When silicon carbide (P6_3mc) (polytype 4H, shear plane (0001), shear direction [2-1-10], other σij = 0) is calculated with HSE06 on r2SCAN geometries (remark: the same calculation in r2SCAN missed its lab check), the ideal shear strength τ_max (estimated at the strain where the r2SCAN stress peaks) is 35.0 GPa.
We ran transition-state theory on HSE06-D3(BJ)//r2SCAN+rVV10 on the reaction O-H* + MoO2Cl2 → O-MoO2Cl* + HCl at a full inhibitor layer of acetic acid (bound by AcOH + OH* → C2H3O2* + H2O; 0.7 per nm²) on methylated amorphous SiO2 with 2.8 Si-CH3/nm² and 1.4 OH/nm² (model of SiOCH) (1.45 nm² surface unit cell, gas-phase pressure of 10 Pa) (remark: not checked against measurements; one patch of a glass that a learned potential made; the slab may have a lower form; with estimated vibrations) and found that its log10 of the site-normalized net reaction rate in s⁻¹ at 250 °C, with competing channels neglected is -5.0, its log10 of the site-normalized net reaction rate in s⁻¹ at 400 °C, with competing channels neglected is -3.9 and its log10 of the site-normalized net reaction rate in s⁻¹ at 550 °C, with competing channels neglected is -3.1.
We ran r2SCAN-D4//ωB97X-D3(BJ) on the gas-phase dissociative electron attachment e⁻ + SiMe3(OAc) → SiMe3⁻ + OAc (remark: not checked against measurements) and found that its thermochemical threshold at 0 K is 4.11 eV.
When the gas-phase electron-impact dissociative ionization RhBr(CO)2 + e⁻ → CO⁺ + RhBr(CO) + 2e⁻ is calculated with CCSD(T)//ωB97X-D3(BJ) (remark: not checked against measurements), the thermochemical threshold at 0 K is 15.96 eV.
When gaseous HfCp (name: (cyclopentadienyl)hafnium) is calculated with ωB97M-V without VV10//ωB97X-D3(BJ) (remark: not checked against measurements), the average static electronic dipole polarizability is 20.7 Å^3.
We ran a collision-limit estimate on PBE0-D3(BJ) on the gas-phase reaction CrCp(CO)2(NO) → Cr(CO)2(NO) + Cp (remark: not checked against measurements; the functionals disagree widely) and found that its upper bound on log10(k∞/s⁻¹) at 200 °C is -23.5, its upper bound on log10(k∞/s⁻¹) at 300 °C is -15.5 and its upper bound on log10(k∞/s⁻¹) at 400 °C is -9.9.
When an O atom (bonded to 4 In at 2.16 to 2.27 Å) in a-In–Ga–Zn–O with cation ratio In:Ga:Zn = 10:1:1 (defect-free, melt-quenched sample 3) is calculated with r²SCAN (remark: such values missed their lab check; a learned potential made the glass), the oxygen-17 quadrupolar coupling C_Q is -2.14 MHz and the electric field gradient asymmetry parameter is 0.75.
When N-vacancy defect near the interface between Si3N4 and Si(001) (interface 1, depth 3.2 Å into a-Si3N4, 3 silicon neighbors) is calculated with HISS (remark: one site in one model; a metastable level in HSE06; the defect moves or rebonds away from this site; the same calculation in HSE06 missed its lab check), the (0/-1) charge transition level above the Si VBM is 0.72 eV.